Calculated properties

## D03 trimanganese silicide, Bi at the Si position, 12.5% Bi
GGA-PBEsol results
remark: doubtful
DOS within ~0.4 eV of E_F: 0.911 states/eV per atom
DOS spin polarization near E_F: 65.18 %
total spin magnetic moment of the cell: 9.446 μ_B
largest atomic spin magnetic moment: 2.388 μ_B

## Ba4Cu4Co2O4Se3S in Amm2
r²SCAN results
remark: doubtful
cell volume per atom: 18.1 Å^3/atom

## In3AuCa3Ge2 in #157, neutral Au antisite on the In site, 27-atom cell, from the pure elements
r²SCAN results
energy of formation: -0.10 eV

## AlMnYS4 in #74, neutral Y vacancy, 28-atom cell
GGA-PBEsol results
remark: not the ground state
DOS within ~0.4 eV of E_F: 0.261 states/eV per atom
DOS spin polarization near E_F: 75.20 %
total spin magnetic moment of the cell: 16.81 μ_B
largest atomic spin magnetic moment: 3.774 μ_B

## (11-20) Ni2Co3Ir surface in #156, 5.1 Å film
PET-OMat-S (machine-learned potential) results
γ_surf: 2.49 J m⁻²

## Mo2YSi2C in #123, neutral Y vacancy, 48-atom cell
r²SCAN results
DOS within ~0.4 eV of E_F: 0.474 states/eV per atom

## Zr3S5Se in #1, Te at the Se position, 1 in 4
rVV10 results
theoretical largest gap near E_F: 0.618 eV
theoretical energy gap between occupied and unoccupied states: 0.618 eV

## Pt3SnS8 in #10, freestanding sheet, 3 layers
r2SCAN+D3(BJ) results
energy of cleavage: 0.40 J m⁻²